hexagonal AlCrTaC [P63mc] by DFT-HSE06 (remark: doubtful: the cells may be in different spin or electronic states, so their differences needn't come from the stated change) → DOS within ~0.2 eV of E_F 0.333 states/eV per atom
InCuAgHf, film with its surfaces parallel to the (110) planes, with a thickness of about 14 Å by DFT (LDA) → DOS within ~0.2 eV of E_F 0.444 states/eV per atom
tetragonal Pt4Mo [I4/m], (100)-oriented surface, 6.2 Å thick layer by GAM → DOS within ~0.2 eV of E_F 1.161 states/eV per atom
rhombohedral Sn4Pd2Sb [R-3m], (0001)-oriented surface, 9.5 Å thick layer by DFT-HSE06 → DOS within ~0.2 eV of E_F 0.417 states/eV per atom
ZrNb2Mo [P4/mmm], (110) surface, 9.1 Å film by r²SCAN+SOC → DOS within ~0.2 eV of E_F 0.911 states/eV per atom
SrPdSi3 [I4mm] by DFT-PBEsol → DOS within ~0.2 eV of E_F 0.324 states/eV per atom, G_VRH 47.01 GPa, E_VRH 121.5 GPa, C11 143.9 GPa, C12 65.05 GPa, C13 75.50 GPa
tetragonal Ni3Co2Fe3 [P4mm], (110)-oriented surface, 8.6 Å thick layer by DFT-HSE06 → DOS within ~0.2 eV of E_F 0.220 states/eV per atom, electron spin polarization in an energy window around E_F -23.49 %, highest spin moment of any atom 3.295 Bohr magnetons
hexagonal GaV4GeC2 [P-6m2], (11-20)-oriented surface, 7.3 Å thick layer by r²SCAN+D3(BJ) → DOS within ~0.2 eV of E_F 0.748 states/eV per atom
monoclinic FeMnS3 [P21/m], (010)-oriented surface, 6.5 Å thick layer by DFT-HSE06 → DOS within ~0.2 eV of E_F 0.102 states/eV per atom, electron spin polarization in an energy window around E_F 100 %, highest spin moment of any atom 3.307 Bohr magnetons
tetragonal ZnNiRhTa [I-4m2], (100)-oriented surface, 5.8 Å thick layer by r²SCAN+rVV10 → DOS within ~0.2 eV of E_F 0.692 states/eV per atom
orthorhombic Al3TaTi2 [Cmmm] by DFT-PBEsol → DOS within ~0.2 eV of E_F 0.666 states/eV per atom, G_VRH 76.88 GPa, E_VRH 193.8 GPa, polycrystalline Poisson's ratio ν (Hill average) 0.261, isotropic aggregate V_P 6.177 km s⁻¹, v_t (polycrystal) 3.515 km s⁻¹
monoclinic Cu3NiLa3 [C2/m], (001)-oriented surface, 14.5 Å thick layer by DFT-PBEsol → DOS within ~0.2 eV of E_F 0.823 states/eV per atom
orthorhombic NiPS [Pca21], (010)-oriented surface, 11.0 Å thick layer by DFT-HSE06 → DOS within ~0.2 eV of E_F 0.304 states/eV per atom
trigonal SnAu2In2 [P-3m1], (0001)-oriented surface, 12.8 Å thick layer by r²SCAN+SOC (remark: doubtful) → DOS within ~0.2 eV of E_F 0.397 states/eV per atom
Sc4RhCu2Ga [R-3m], (10-10) surface, 5.3 Å film by DFT-PBEsol → DOS within ~0.2 eV of E_F 0.804 states/eV per atom
trigonal Cu2AgSrSb2 [P-3m1] by DFT-PBEsol → DOS within ~0.2 eV of E_F 0.454 states/eV per atom, G_VRH 17.02 GPa, E_VRH 46.88 GPa, C11 122.5 GPa, C12 62.88 GPa, C13 41.15 GPa
B19 IrW, (001)-oriented surface, 19.2 Å thick layer by LDA (VWN) → DOS within ~0.2 eV of E_F 0.737 states/eV per atom
monoclinic Sc6Se2S3 [C2/m], (010)-oriented surface, 5.5 Å thick layer by r²SCAN+D3(BJ) → DOS within ~0.2 eV of E_F 0.861 states/eV per atom
tetragonal Rh2MnTi [P4/mmm], (110)-oriented surface, 4.3 Å thick layer by DFT-PBEsol (remark: doubtful) → DOS within ~0.2 eV of E_F 0.841 states/eV per atom, electron spin polarization in an energy window around E_F 18.68 %
tetragonal InNi2La2 [P4/mbm] by WC → DOS within ~0.2 eV of E_F 0.704 states/eV per atom
hexagonal Bi2In6Ni [P-62m], (10-10)-oriented surface, 13.8 Å thick layer by DFT-PBEsol → DOS within ~0.2 eV of E_F 0.507 states/eV per atom
orthorhombic CrU2N3 [Immm], (010)-oriented surface, 3.7 Å thick layer by DFT-PBEsol → DOS within ~0.2 eV of E_F 1.168 states/eV per atom, electron spin polarization in an energy window around E_F 85.20 %
hexagonal TaAs [P63/mmc], (10-10)-oriented surface, 17.3 Å thick layer by r²SCAN+SOC → DOS within ~0.2 eV of E_F 0.465 states/eV per atom
orthorhombic MoW4Nb [Amm2], (110)-oriented surface, 7.8 Å thick layer by DFT-PBEsol → DOS within ~0.2 eV of E_F 0.825 states/eV per atom
CsCl-type CdLu [Pm-3m], (110)-oriented surface, 15.3 Å thick layer by rMS-RPBEl → DOS within ~0.2 eV of E_F 0.913 states/eV per atom
Ta2PdAl3 [P63/mmc], (10-10) surface, 4.5 Å film by DFT-r2SCAN → DOS within ~0.2 eV of E_F 0.864 states/eV per atom
LaMg2As2, film with its surfaces parallel to the (10-11) planes, around 10 Å in thickness, indices relative to the ordered structure's axes, outermost As exchanged for P by HISS → DOS within ~0.2 eV of E_F 0.407 states/eV per atom
Sc2ZnGa [Fm-3m], (110) surface, 9.3 Å film by DFT-PBEsol → DOS within ~0.2 eV of E_F 0.914 states/eV per atom
tetragonal Au2Sc3Mg [P4/mmm], (110)-oriented surface, 9.7 Å thick layer by DFT-r2SCAN → DOS within ~0.2 eV of E_F 0.920 states/eV per atom
orthorhombic Pt2YGe [Pnma], (001)-oriented surface, 8.3 Å thick layer by MS-PBEl (remark: doubtful) → DOS within ~0.2 eV of E_F 0.394 states/eV per atom
Pd4Sc3Mg2, film with its surfaces parallel to the (0001) planes, ≈9-Å-thick layer, indices in the ordered crystal's lattice basis by DFT-HSE06 → DOS within ~0.2 eV of E_F 0.551 states/eV per atom
monoclinic OsLi3O4 [C2/m], (010)-oriented surface, 7.2 Å thick layer by r²SCAN+D3(BJ) (remark: not the ground state) → DOS within ~0.2 eV of E_F 0.171 states/eV per atom, electron spin polarization in an energy window around E_F -13.83 %, highest spin moment of any atom 1.330 Bohr magnetons